Compound, Space group, System, Theory, Remark, Result
WCo3, I4/mmm, "(100) surface, 8.9 Å film", optPBE-vdW, doubtful: it includes the strain energy of another functional's geometry, specific surface energy 3.19 J/m2
RuCu₈, "I4/mmm, tetragonal", -, DFT-r2SCAN, -, C33 204.2 GPa; C44 89.92 GPa; Poisson's ratio (Voigt–Reuss–Hill average) 0.368; polycrystalline longitudinal sound velocity 5.054 km s⁻¹; polycrystalline shear wave velocity 2.307 km s⁻¹; θ_D from elastic constants 340.4 K
Mg₃In₂Sn₃, "P1̄, triclinic", "Al incorporated on the In sublattice (Al(In)), substituted fraction x = 1/8", BEEF-vdW, -, DOS near E_F (about ±0.4 eV) 0.440 states/eV per atom
Sr2ZrSnO6, P21/c, -, DFT-HSE06, -, unit cell dimension a 5.745 Å; lattice parameter b 5.773 Å; length of lattice vector c 9.954 Å; ρ 5.924 g/cm^3; average nearest-neighbor distance 2.156 Å; interaxial angle β in the conventional cell 125.2 deg